Within r²SCAN+rVV10, a shorted capacitor of polar (Pca21) Hf0.5Zr0.5O2 (001) between Si-ended CoSi2(001) electrodes (8 cation planes thick, ordered alloy, fluorite-type CoSi2 strained to fit the film, abrupt single-domain model, polarization counted from cubic fluorite, with 1/2 H added for each outermost cation at its top interface, polarized toward the top interface, at the interface that the polarization points toward) (remark: not checked against measurements; the electrode is strained by up to 5.1%) is found to have a N_contacts/A for Hf(film)–Si(electrode) of 15.1 per nm², a min. contact length (film Hf to electrode Si) of 2.85 Å, a ⟨d⟩ of Hf(film)–Si(electrode) contacts of 3.05 Å, a N_contacts/A for Zr(film)–Si(electrode) of 15.1 per nm², a min. contact length (film Zr to electrode Si) of 2.90 Å and a ⟨d⟩ of Zr(film)–Si(electrode) contacts of 3.04 Å.

An O atom (bonded to 3 In and 1 Zn; 3.65 Å from the defect) at an O vacancy holding one H (charge +1; as H on metal; the missing O was bonded to 1 In and 3 Zn; nearest metals In at 1.8 Å, Zn at 2.1 Å, Zn at 2.2 Å, Zn at 2.2 Å and In at 3.3 Å) in amorphous In-Zn-O with In:Zn = 1:3 was studied in r2SCAN (remark: not checked against measurements; a learned potential made the glass; without the cell's charged background, about 0.2 eV higher per unit of positive charge; with the core hole its sign may differ), where its initial-state chemical shift of the O 1s binding energy from its mean in the defect-free film equals 0.04 eV and its initial-state chemical shift of the O 1s XPS binding energy from the same atom's defect-free value equals 0.40 eV.

Within r²SCAN + Landauer transport, Zn substituting for Sc at the Σ5 (310)[001] symmetric tilt grain boundary in L12 Al₃Sc (boundary loaded with 1.89 solute atoms per nm²) (remark: this method missed its lab check on pure metals' clean boundaries; may not be converged) is found to have an impurity-induced excess boundary resistance (resistance × area) of -0.12 fΩ m², a resistance-area product of 1.67 fΩ m², a 1 − T̄ (T̄ = mean electron transmission probability) of 49.2 % and a conductance per area from the Landauer formula of 0.2944 ×10¹⁵ S/m².

Within HSE06, interstitial H in 2H-WS2 (P63/mmc) (net spin 0 μB at charge +1 and 1 μB at charge 0, in a metastable form at charge +1) (remark: one vibration describes it poorly; from an extrapolated curve; such values missed their lab check) is found to have a SHR in charge state 0, from the geometry of charge state +1 of 12.

diffusion of the pair of substitutional Al and a vacancy on Ta sites along the Σ13 (31-40) twin boundary in WC-type TaN was studied in RPBE (remark: not checked against measurements; not relaxed in its magnetic state), where its lowest-direction migration energy relative to bulk equals -0.64 eV and its migration barrier in the easiest direction minus the bulk's, plus the segregation energy equals -2.44 eV.

Within r²SCAN+rVV10//rev-vdW-DF2, SiHCl₃* on Si-terminated tetragonal WSi₂(112) with Br* preadsorbed at 6.4 nm⁻² (slab area 1.24 × 10⁻¹⁴ cm² per cell) (remark: the same calculation in rev-vdW-DF2 missed its lab check on clean surfaces; the surface itself rearranges; the layer has a lower arrangement that the search missed) is found to have an adsorption energy ΔE_ads (exothermic negative) of -0.40 eV and a change in adsorbate binding energy from the clean surface (positive = weakened, negative = strengthened) of 0.02 eV.

HCOOH adsorbed on Ir(211) precovered with 1.6 acac per nm² (1.82 nm² cell, acac: acetylacetonate) was studied in rev-vdW-DF2 (remark: the layer rearranges into a lower form than its reference; the search may have missed a lower arrangement of the layer), where its nearest surface Ir distance from adsorbate O equals 2.14 Å, its longest O–C bond in the adsorbed species equals 1.30 Å, its C–H bond length in the adsorbate equals 1.10 Å and its O–H bond length in the adsorbate equals 1.02 Å.

the surface reaction SiH₃* → SiH₂* + H* over IrSi(011), Si-terminated, axes b < a < c, with a preadsorbed Si density of 15.3 per nm² (slab area 1.57 × 10⁻¹⁴ cm² per cell) was studied in RPBE//rev-vdW-DF2 (remark: not checked against measurements; the surface itself rearranges; the layer is metastable), where its reaction energy relative to isolated adsorbed species, without coadsorbate interactions equals -0.49 eV.

Within LAK on r²SCAN geometries, a Ga atom (bonded to 4 O; 3.19 Å from the defect) at an O vacancy (charge 0; the missing O was bonded to 3 Ga; nearest metals Ga at 1.6 Å, Ga at 1.7 Å, Ga at 2.3 Å, Ga at 3.2 Å and Ga at 3.3 Å) in amorphous Ga-Zn-O with Ga:Zn = 5:1 (remark: such values missed their lab check; a learned potential made the glass; includes a lasting rearrangement of the glass) is found to have a ⁷¹Ga quadrupole coupling constant (C_Q) of -12.1 MHz.

The reaction 1/2 O2(g) → O(surface) on initially bare NiSi(010) surface (Pnma, shortest axis b) at an adsorbed O coverage of 0.9 nm⁻² (periodic surface cell, 1.13 nm² in area) was studied in rev-vdW-DF2//r²SCAN+rVV10 (remark: not checked against measurements; a rebuilt layer, which a real surface needn't reach; the starting surface has a lower form), where its mean reaction energy between zero coverage and this coverage equals -3.53 eV.

Within r²SCAN on HSE06 geometries, the Zr_Al-Ca_Al associate in corundum (Al₂O₃) (charge +2, spin 1, about C1 symmetry, nucleus: O with 3 Al at 1.87 to 1.94 Å, 1 O at 2.13 Å and 1 Ca at 2.14 Å, 2.13 Å from the atom with the most spin) is found to have a ¹⁷O CQ of -6.18 MHz and a N↑ − N↓ in the atom's Voronoi cell of 0.413 electrons.

O interstitial near the amorphous HfO₂/amorphous InGaZn₄O₇ interface (z = 0.5 Å into a-InGaZn₄O₇ (z = 0 at interface 1), nearest bonded atoms 2 O at q = +2, 2 Hf and 1 Zn at q = -2) was studied in HSE06 (remark: one site in one model; a metastable level; the defect moves or rebonds away from this site; this method missed its lab check), where its 0/-1 trap level above the valence band edge of amorphous InGaZn₄O₇ equals 2.19 eV, its (0/-1) charge transition level below the CBM of amorphous InGaZn₄O₇ equals 0.28 eV, its 0/-1 trap level above the valence band edge of amorphous HfO₂ equals 1.93 eV and its (0/-1) charge transition level below the CBM of amorphous HfO₂ equals 3.62 eV.

Within PBEsol on rescaled r²SCAN geometries, the point defect Pᵢ in trigonal Ta₂N (No. 162) (energetically preferred kick-out site, P on the N site with the N atom pushed off-lattice, P coordinated by 6 Ta, PH₃ as P source, H₂ as by-product) (remark: not checked against measurements; the lowest interstitial has a host atom off its site, which may take a high barrier to reach; in the undisturbed crystal it would dissolve less, bind to vacancies more strongly and perhaps move faster) is found to have a solution energy without ZPE correction of 2.20 eV and an energy of solution corrected for zero-point vibrations using r2SCAN frequencies of 2.06 eV.

An O atom (bonded to 3 In and 1 Ga; to 2 In and 1 Ga without the defect; 2.12 Å from the defect) at an O vacancy (charge +2; the missing O was bonded to 4 In; nearest metals In at 2.1 Å, In at 2.2 Å, In at 2.2 Å, In at 2.2 Å and Ga at 3.4 Å) in amorphous In-Ga oxide (In:Ga = 1:1) was studied in LAK on r²SCAN geometries (remark: such values missed their lab check; a learned potential made the glass), where its ¹⁷O quadrupole coupling constant (C_Q) equals 3.32 MHz.

SiMe3(NMe2) adsorbed on bare Si(111), with adatoms and rest atoms (2×2) (coverage 0.65 per nm², intact) was studied in HSE06-D3//r²SCAN+rVV10 (remark: the same calculation in r2SCAN+rVV10 missed its lab check), where its adsorbate binding energy Eb (more negative = stronger binding) equals -1.77 eV.

Within LAK on r²SCAN geometries, an In atom (with a share of the trapped electrons; neighbours O at 2.14, 2.22, 2.27, 2.30 and 2.43 Å; nearest metal Zn at 2.68 Å; 1.85 Å from the defect) at an O vacancy (charge 0; the missing O was bonded to 1 In and 2 Zn; nearest metals Zn at 1.6 Å, Zn at 1.6 Å, In at 1.8 Å, In at 3.1 Å and In at 3.6 Å) in amorphous In-Zn oxide (In:Zn = 5:1) (remark: such values missed their lab check, which had only other elements; a learned potential made the glass) is found to have a quadrupole coupling constant C_Q of ¹¹⁵In of -263 MHz and a quadrupolar asymmetry of 0.23.

Within r²SCAN+rVV10, the reaction O-H* + WF6 → O-WF5* + HF (first ligand exchange) on hydroxylated β-Ga2O3(010), with 5.8 terminal OH and 5.8 bridging OH per nm² (1.37 nm² cell) (remark: not checked against measurements) is found to have a reaction energy after desorption of the gaseous product, relative to the separated reactants of -0.49 eV, a ΔE_rxn from the separated reactants to the separated products, at the most favourable site found of -0.90 eV, a product-complex energy relative to the separated reactants (products adsorbed, not yet desorbed) of -1.05 eV and an E_des of the gaseous product of 0.55 eV.

Within RPBE ΔSCF on r²SCAN+rVV10 geometries, a C atom (in C6H14N; bonded to H, N and 2 C; C-N 1.51 Å, C-C 1.53 Å) of the adsorbed product of the step SiH3(NiPr2) → SiH3* + NiPr2* on W(110), with half a layer of O in threefold hollows (2×1) (coverage 0.88 per nm²) (remark: not checked against measurements; the product may have lower forms) is found to have a core-level C 1s binding-energy shift (relative to C bonded to H, N and 2 C in gaseous SiH3(NiPr2), after adding the adsorbate-free surface's work function) of -1.42 eV.

Within binary-encounter-Bethe (BEB) theory on G0W0 levels//ωB97X-D3(BJ), gaseous RuF2(CO)4 (name: tetracarbonyldifluororuthenium) (remark: not checked against measurements) is found to have a total ionization cross section at an incident electron energy of 70 eV of 18.5 Å², a total ionization cross section at an incident electron energy of 100 eV of 19.3 Å², a total ionization cross section at an incident electron energy of 200 eV of 16.9 Å², a total ionization cross section at an incident electron energy of 500 eV of 10.7 Å² and a total ionization cross section at an incident electron energy of 1000 eV of 6.72 Å².

A Ga atom (bonded to 4 O; 3.52 Å from the defect) at an O vacancy holding two H (charge +2; as one H on metal and a hydroxyl; the missing O was bonded to 3 Ga; nearest metals Ga at 1.9 Å, Ga at 1.9 Å, Ga at 3.1 Å, Ga at 3.8 Å and Ga at 3.9 Å) in amorphous In-Ga-O with In:Ga = 1:5 was studied in HSE06 on r²SCAN geometries (remark: such values missed their lab check; a learned potential made the glass; the sign means little, as η is near 1), where its ⁷¹Ga quadrupole coupling constant (C_Q) equals -19.5 MHz.

An O atom (bonded to 2 Ga and 1 Zn; 2.73 Å from the defect) at an O vacancy with one H 2.6 Å away (charge -1; as H on metal; the missing O was bonded to 1 In, 1 Ga and 1 Zn; the metals nearest to the vacant site are In at 1.5 Å, Ga at 1.6 Å, Ga at 2.6 Å, Ga at 3.5 Å and Ga at 3.6 Å) in amorphous InGaZnO4 was studied in HSE06 on r²SCAN geometries (remark: such values missed their lab check; a learned potential made the glass; the structure isn't a minimum in HSE06; metals trap two of the electrons, and in HSE06 such forms are almost never as stable as charge +1), where its ¹⁷O quadrupole coupling constant (C_Q) equals 4.33 MHz.

The Mn_Ga-Li_Ga associate in hexagonal GaN (charge -2, spin 2, about Cs symmetry, nucleus: Ga with 4 N at 1.92 to 1.96 Å, 3.2 Å from the atom with the most spin, mean of 2 alike) was studied in DD-PBE0 on HSE06 geometries (remark: the isotropic part lacks core polarization), where its A_iso(⁶⁹Ga) equals 11.6 MHz and its axial hyperfine coupling constant b of ⁶⁹Ga (with A∥ = a + 2b) equals 0.78 MHz.

SiGe cluster model SiH(GeH₃)₂-H undergoing Si-H oxidation by aqueous ClO⁻ (extra explicit H2O: 3, etchant: 1 mol/L, reaction type: multistep oxidation) was studied in ωB97M-V/SMD//B3LYP-D4 (remark: this method missed its lab check), where its Eel(reactant complex) − Eel(separated reactants) equals -24.0 kJ mol⁻¹, its electronic energy of TS1 (Si–O bond formation) relative to the isolated reactants equals -18.0 kJ mol⁻¹, its ΔE_elec of the intermediate (adduct) vs. separated reactants equals -22.0 kJ mol⁻¹, its electronic energy of the second transition state relative to the separated reactants (H-O forms, Si-H breaks and O-Cl breaks) equals 41.9 kJ/mol and its electronic energy change from the isolated reactants to the product complex equals -443.7 kJ mol⁻¹.

Ti on Y's site in cubic Y2O3 (Ia-3) (on the Y site with 6 O neighbours at a mean 2.28 Å, net spin 0 μB at charge +1 and 1 μB at charge 0) was studied in HISS, where its configuration coordinate displacement ΔQ for the +1/0 transition equals 1.65 amu^½ Å and its largest atomic displacement between the +1 and 0 charge states equals 0.14 Å.